Calculated properties

Calculations on InSbSe$_2$ (R$\bar{3}$m) with PET-OMat-S (machine-learned potential) yield a lowest zone-center optical phonon frequency (negative if imaginary) of 37.75 cm^-1. With SevenNet-0+D3(BJ) (machine-learned potential), we obtain for TiAs2O6H2 (P-3) a mean atomic volume of 13.1 Å3/atom. With AM05+SOC, we obtain for ZrTiFe4 (F-43m) (remark: doubtful) a computed band gap E$_g$ of 0.00 eV. With LDA, we obtain for K$_2$NaBr$_3$ (I4/mmm) a mean atomic volume of 29.8 Å3/atom. With r²SCAN, we obtain for Cr$_3$N (P6$_3$22) (-1.5% (0001) biaxial strain) a mean atomic volume of 9.8 Å3/atom. Calculations on PdPtRu$_2$ (P4/mmm) with LDA yield a near-Fermi-level density of states (DOS, window half-width ≈ 0.2 eV) of 1.461 states/eV per atom and a Fermi-surface average of v$_F$ of 3.791 10⁵ m/s. With GFN1-xTB (tight binding), we obtain for 2H-niobium disulfide (remark: doubtful: it relaxed to a cell whose proportions differ from the given one's by over 8%) a near-Fermi-level density of states (DOS, window half-width ≈ 0.2 eV) of 1.397 states/eV per atom. Calculations on MoLaRa$_2$O$_6$ (Fm$\bar{3}$m) (-1% (001) biaxial strain) with GGA-PBEsol yield a near-Fermi-level density of states (DOS, window half-width ≈ 0.2 eV) of 0.367 states/eV per atom, a total energy per atom referenced to zero strain of 3.047 meV per atom and a direction-averaged in-plane stress σ$_{ip}$ (positive for tension) of -3.113 GPa.